Calculated properties

We ran GGA-PBE on Al-site Sn in D0c Pt$_3$Al (1 in every 8 substituted) and found that its energy of substitution is 1.48 eV.
We ran r2SCAN meta-GGA on a neutral N vacancy (next to 4 Nb and 2 Ta) in TaNb$_3$N$_4$ [Cm, monoclinic] (simulation box of 24 atoms) and found that its mean outward relaxation of the nearest neighbours around the defect is 0.017 angstrom and its maximum displacement of a host atom from its unrelaxed position is 0.022 angstrom.
When Zn$_2$CdSSe$_2$ [P1, triclinic] is calculated with Stillinger-Weber (force field), the bulk elastic modulus is 69 GPa.
We ran GGA-PBEsol on a neutral Nb vacancy (site 1 of 3) in TaNbCN [Pm] (24-atom cell) and found that its mean outward relaxation of the nearest neighbours around the defect is 0.005 angstrom and its maximum displacement of a host atom from its unrelaxed position is 0.154 angstrom.